Simulation summary

With r2SCAN+U, we obtain for ScAlCr2O6 [R3] (at 600 K) a median heat-carrier MFP of 26 nm, a median group speed of heat-conducting phonon modes of 4.7 km/s and a median lifetime of heat-carrying phonons of 5.0 ps.
Calculations on TlSn₂Br₅ [I4/mcm] with r2SCAN+rVV10 yield a formation energy from the elements of -0.9 eV atom⁻¹.
With HSE06 with spin–orbit coupling, we obtain for electrons in Janus SnSeS [P3m1] a thermoelectric power at 900 K and a carrier density of 1e+18 cm⁻³ of -682 μV/K, a thermoelectric power at 900 K and a carrier density of 1e+19 cm⁻³ of -484 μV/K, a thermoelectric power at 900 K and a carrier density of 1e+20 cm⁻³ of -288 μV/K and a thermoelectric power at 900 K and a carrier density of 1e+21 cm⁻³ of -111 μV/K.
With HSE06 with spin–orbit coupling, we obtain for conduction electrons in MgCd₄Te₅ [R3m] a thermoelectric power at 300 K and a carrier density of 1e+18 cm⁻³ of -222 μV/K, a thermoelectric power at 300 K and a carrier density of 1e+19 cm⁻³ of -76 μV/K and a thermoelectric power at 300 K and a carrier density of 1e+20 cm⁻³ of -17 μV/K.
With HSE06 hybrid DFT, we obtain for SrNiF₅ [C2/c] a high-frequency dielectric constant ε_∞ of 2.33, a n of 1.53, a n_max − n_min of 0.037, a sub-bandgap reflectance of 0.044 and an electronic dipole polarizability of 7.80 Å³ per formula unit.
With r2SCAN meta-GGA, we obtain for ZnSc₂Se₄ spinel a frequency of the highest phonon mode of 309 1/cm, an average phonon frequency of 159 1/cm, a Debye temperature from the first moment of the phonon density of states of 305 K, a width of the largest phonon bandgap of 8 1/cm, a vibrational energy at 0 K of 29.6 meV per atom and a specific heat c_v at 298 K of 0.350 kJ/(kg K).
With r2SCAN with spin–orbit coupling, we obtain for conduction electrons in Ti₂FeNiSb₂ [R3m] (remark: The undoped crystal's own electrons and holes change the coefficient by 10 μV/K or more up to 10¹⁹ per cm³ at 900 K, and the second set's often at heavier doping and lower temperature too. Those values hang on the gap, and on giving electrons and holes the same relaxation time. HSE06 gives these bands a gap of 1.50 eV) a thermoelectric power at 600 K and a carrier density of 1e+18 cm⁻³ of -828 μV/K, a thermoelectric power at 600 K and a carrier density of 1e+19 cm⁻³ of -632 μV/K, a thermoelectric power at 600 K and a carrier density of 1e+20 cm⁻³ of -434 μV/K and a thermoelectric power at 600 K and a carrier density of 1e+21 cm⁻³ of -238 μV/K.
Calculations on Sb2OS2 [C2/m] with r2SCAN and r2SCAN+rVV10 (remark: has imaginary modes) yield a high-frequency dielectric constant ε_∞ of 8.33, a n of 2.89, a n_max − n_min of 0.596, a sub-bandgap reflectance of 0.236, an electronic dipole polarizability of 18.6 Å³ per formula unit and a maximum polar LO phonon wavenumber of 625 1/cm. Experiment gives it a refractive index of 2.74 (kermesite, at 589 nm, middle principal value).